DFT results

alpha-SnO in P4/nmm, vacancy of O, net spin 1 μB at charge +1 and 0 μB at charge 0
functional: r2SCAN
remark: one charge is never the lowest (negative U); from an extrapolated curve; such values missed their lab check
lattice relaxation energy in charge state +1, starting from the relaxed structure of charge state 0: 0.41 eV
Huang–Rhys factor on the q = +1 potential energy surface, starting from the q = 0 structure: 21

polar o-Hf0.5Zr0.5O2 co-doped with cation-site Gd (12.5%) and anion-site F (6.25%), no applied stress, Hf14Zr14Gd4O60F4 quasirandom supercell (one configuration), homogeneous reversal via polar-spacer layer interchange
functional: LDA
remark: the same calculation in r2SCAN+rVV10 missed its lab check; real films switch at far lower fields
homogeneous-switching coercive field from the path's steepest slope, forward: 13.0 MV/cm
intrinsic coercive field from the maximum slope of the switching path, backward: 6.7 MV/cm

pristine (001) facet of C54-type TiSi2, surface Ti atom (bonded to 8 Si, and to N of the adsorbate; 0.1 Å above the adsorbate-free surface's top heavy atom; one of 2 alike) beside intact adsorbed Ti(NMe2)4, coverage = 0.64/nm2
functional: RPBE ΔSCF on r2SCAN+rVV10 geometries
remark: its lab check passed, but had no case like this; the thin slab distorts; the surface is metastable, as it has a lower form; partly dissociated, with a bond stretched by over 18%; its calibration, in a metal, may not carry over
Ti 2p3/2 BE (vs. E_F, one-point calibration to experiment): 454.15 eV

antipolar o-Hf0.5Zr0.5O2 (Pbca) with 3.12% Ba cation substitution compensated by 1.56% vacancies on the O sublattice, in-plane lattice fixed to the polar phase's (111) plane at -3% biaxial strain, most stable orientation of this phase, one Zr16Hf15BaO63 special quasirandom structure
functional: HSE06 on r2SCAN+rVV10 geometries
remark: not checked against measurements
highest occupied state relative to that of the polar Pca2_1 film (anion alignment): -0.06 eV
anion-aligned conduction band edge, with the polar Pca21 film's conduction band edge as zero: 0.06 eV

NbC in Fm-3m, Ag substitutional on Nb (Ag_Nb)
functional: r2SCAN
remark: not checked against measurements
solution energy of Ag relative to bulk Ag and bulk Nb: 5.85 eV

amorphous oxide with a metal composition of In:Ga:Zn = 1:1:2, O atom (bonded to 1 Ga and 2 Zn at 1.82 to 1.97 Å), pristine structure from quench run 8
functional: HSE06 on r2SCAN geometries
remark: such values missed their lab check; a learned potential made the glass; the sign means little, as η is near 1
oxygen-17 quadrupolar coupling C_Q: 4.61 MHz

SiH2I2* on iPr-DAD-precovered Si-terminated CoSi2(111) (0.7 iPr-DAD per nm²), 1.49 nm² cell, iPr-dad: 1,4-diisopropyl-1,4-diazabutadiene
functional: rev-vdW-DF2
remark: this method missed its lab check on clean surfaces; the clean surface's cell may differ in width
ΔE_ads relative to the clean surface (positive = weaker adsorption): -0.13 eV

single zirconium atom substituted into the copper lattice 4.1 Å beneath the (111) face
functional: rev-vdW-DF2
vertical offset of Zr above the highest atoms of the clean substrate: -4.03 Å
off-site displacement of Zr: 0.12 Å
distance between Zr and the closest Cu atom: 2.60 Å
Bader charge on Zr: 1.35 e
greatest distance moved by a host atom: 0.21 Å

zinc-blende ZnS, La substitutional on Zn (La_Zn), Δμ_i = 0 for all elements, relative to the elemental phases
functional: HSE06
remark: a hybrid suits this metal reservoir poorly; not checked against measurements
defect formation energy at mid-gap: -1.36 eV
most stable charge state with the Fermi level at midgap: 1 e
defect formation energy at the valence band maximum (q = +1): -3.04 eV

bare wurtzite ZnO(10-10) surface, surface Zn atom (bonded to H and 2 O; 0.3 Å above the adsorbate-free surface's top heavy atom) beside reacted SiH4 (split into SiH3 (on O) and H (on Zn)), coverage = 0.75/nm2
functional: r2SCAN+rVV10
remark: other products may be lower
bonded Zn–H distance: 1.54 Å
bonded Zn–O distance: 1.98 Å

Ga_Al centre near the interface of Al2O3-capped Al0.25Ga0.75N(0001), 2.8 Å from the Ga-face Al0.25Ga0.75N (0001) interface (interface 1) into the amorphous Al2O3, bonded to 6 O
functional: HISS
remark: one site in one model; shallow levels aren't counted
lowest-energy charge state over the entire Al0.25Ga0.75N bandgap: 0.00 e

rutile GeO2 in P42/mnm, W on Ge's site, with the pure elements as reservoirs
functional: r2SCAN with HSE06 band edges
remark: not checked against measurements
defect formation energy at mid-gap: -1.12 eV
most stable charge state with the Fermi level at midgap: 1 e